First-principles data

When HoLa₂O₄Cl (P4/mmm) is calculated with DFT-PBEsol, the formation energy is -3.26 eV per atom.
We ran DFT-r2SCAN on MnNiGa4 (P4/mmm) (on the lattice of MnNiSi4) and found that its density of states within about 0.2 eV of the Fermi level is 0.365 states/eV per atom, its spin polarisation near the Fermi level is -17.14 % and its largest spin moment on one atom is 2.306 μB.
We ran HLE17 on SrAg₃Al₂ (P6/mmm) (uniaxial strain ε = -1.5% along [0001]) and found that its density of states within about 0.2 eV of the Fermi level is 0.514 states/eV per atom.
When V₂MoSe₆ (P1̄) is calculated with DFT-HSE06, the density of states within about 0.4 eV of the Fermi level is 0.284 states/eV per atom.
When CdZnSSe (R3m) (+3.38% shear, axes [11̄00] and [0001]) is calculated with PET-MAD-S 1.6 (machine-learned potential), the energy relative to the unstrained cell is 1.530 meV/atom and the shear stress is 0.605 GPa.
When Fe14AlSn (Cmmm) (+1% biaxial strain in the (010) plane) is calculated with DFT-HSE06, the density of states within about 0.4 eV of the Fermi level is 0.353 states/eV per atom, the spin polarisation near the Fermi level is -47.07 % and the largest spin moment on one atom is 2.982 μB.
When Zr₂ScRh₃ (Immm) is calculated with DFT-PBEsol, the formation energy is -0.83 eV per atom.
When Sc2FeGa4Sn2 (I4/mmm) is calculated with MACE-MPA-0 (machine-learned potential), the volume is 19.3 Å³ per atom.
We ran PET-MAD-S 1.6 (machine-learned potential) on Pb₃Cd₂S₃Te₂ (R3m) (uniaxial strain ε = +3% along [11̄00]) and found that its energy relative to the unstrained cell is 1.118 meV/atom and its uniaxial stress, positive in tension is -0.318 GPa.
We ran WC on MgAg₂TeSe₄ (Imma) (ordered Imma structure with 62% unlike-atom pairs) (remark: doubtful: it includes the strain energy of another functional's geometry) and found that its formation energy is -0.34 eV per atom.
We ran PBEsol+DMFT on MgMnSe2 (P-4m2) (at 1.5 GPa) and found that its largest lasting moment of a d shell in the paramagnet is 4.793 μB and its largest instantaneous moment of a d shell is 4.814 μB.
We ran DFT-PBEsol on Al2W5 (R-3m) and found that its density of states within about 0.2 eV of the Fermi level is 0.772 states/eV per atom, its shear modulus (Hill average) is 77.52 GPa, its Young's modulus (Hill average) is 208.7 GPa, its elastic constant C11 is 386.1 GPa, its elastic constant C12 is 166.2 GPa and its elastic constant C13 is 116.9 GPa.